Simulation summary

InPO4 (No. 62) by r2SCAN meta-GGA => ε∞ 3.02, ionic dielectric constant 5.86, refractive index 1.74, linear birefringence 0.017, normal-incidence reflectance below the band gap 0.073, electronic dipole polarizability 7.16 Å³ per formula unit; vs measured: InPO4 (orthorhombic, Cmcm): refractive index = 1.608 (least principal value)
YSeF (No. 63) by r2SCAN meta-GGA => ε∞ 4.70, ionic dielectric constant 7.41, refractive index 2.17, linear birefringence 0.572, normal-incidence reflectance below the band gap 0.136, electronic dipole polarizability 8.67 Å³ per formula unit
YWN3 (No. 11) by HSE06 hybrid DFT => ε∞ 6.13, refractive index 2.48, linear birefringence 0.270, normal-incidence reflectance below the band gap 0.180, electronic dipole polarizability 11.8 Å³ per formula unit
perovskite ErCrO3 by r²SCAN+U and HSE06 => ε∞ 4.59, ionic dielectric constant 10.8, refractive index 2.14, linear birefringence 0.038, normal-incidence reflectance below the band gap 0.132, electronic dipole polarizability 6.97 Å³ per formula unit
CaBeB2O5 (No. 14) by r2SCAN meta-GGA => ε∞ 2.92, ionic dielectric constant 6.50, refractive index 1.71, linear birefringence 0.029, normal-incidence reflectance below the band gap 0.068, electronic dipole polarizability 7.61 Å³ per formula unit
BaFe(BO3)2 (P-1) by r²SCAN+U and HSE06 => ε∞ 5.31, ionic dielectric constant 9.88, refractive index 2.31, linear birefringence 0.947, normal-incidence reflectance below the band gap 0.156, electronic dipole polarizability 17.1 Å³ per formula unit
CaSn2S3 (I4/mmm) by r2SCAN meta-GGA (remark: has imaginary modes) => ε∞ 18.1, refractive index 4.25, linear birefringence 1.210, normal-incidence reflectance below the band gap 0.384, electronic dipole polarizability 29.5 Å³ per formula unit, wavenumber of the highest-lying longitudinal polar phonon 275 cm⁻¹
Zn2MnTaO6 (No. 1) by r²SCAN+U and HSE06 => ε∞ 4.82, ionic dielectric constant 21.1, refractive index 2.19, linear birefringence 0.153, normal-incidence reflectance below the band gap 0.140, electronic dipole polarizability 14.4 Å³ per formula unit
Ca4DyO(BO3)3 (Cm) by r2SCAN meta-GGA => ε∞ 3.03, ionic dielectric constant 7.17, refractive index 1.74, linear birefringence 0.037, normal-incidence reflectance below the band gap 0.073, electronic dipole polarizability 21.4 Å³ per formula unit
Mn4O7 (No. 2) by HSE06 hybrid DFT => ε∞ 8.37, refractive index 2.89, linear birefringence 0.336, normal-incidence reflectance below the band gap 0.236, electronic dipole polarizability 18.7 Å³ per formula unit
Tl6SeI4 (No. 128) by r²SCAN and r²SCAN+rVV10 => ε∞ 7.04, ionic dielectric constant 11.3, refractive index 2.65, linear birefringence 0.118, normal-incidence reflectance below the band gap 0.205, electronic dipole polarizability 64.4 Å³ per formula unit
Ca2FeTeO6 (No. 2) by HSE06 hybrid DFT => ε∞ 3.76, refractive index 1.94, linear birefringence 0.018, normal-incidence reflectance below the band gap 0.102, electronic dipole polarizability 13.8 Å³ per formula unit